Calculated properties

Q: What does AM05 give for NbTiZrN3 in P3m1?
A: The ΔEf is -1.79 eV/atom.

Task: estimate the DFT (PBEsol) result for Ga3In3P5As in Cm (superlattice, 2/2 stacking).
Answer: ΔEf -0.26 eV/atom

Task: estimate the SevenNet-0 (machine-learned potential) result for ordered Mg0.25Cd0.25Zn0.5O in P3m1 (superlattice, 2/2 stacking).
Answer: ΔEf -1.63 eV/atom

Q: What does DFT (PBEsol) give for Cu2In5Sn in P4mm?
A: The ΔEf is 0.04 eV/atom.

Task: estimate the DFT (PBE) result for Pd3CoS2Te2 in P3m1.
Answer: ΔEf -0.17 eV/atom

Task: estimate the LAK result for ordered Hf0.5Ti0.5NbN2 in P2/m (remark: doubtful: it includes the strain energy of another functional's geometry).
Answer: ΔEf -1.37 eV/atom

When GeSe2 (phase not stated) is measured, the formation enthalpy is -90 kJ/mol (298 K).
Task: estimate the PBE+D3(BJ) result for GeSe2 in P-3m1.
Answer: ΔEf -0.16 eV/atom

Q: What does revPBE give for CdMgZn2Se2S2 in P3m1 (4 + 4 superlattice)?
A: The ΔEf is -0.84 eV/atom.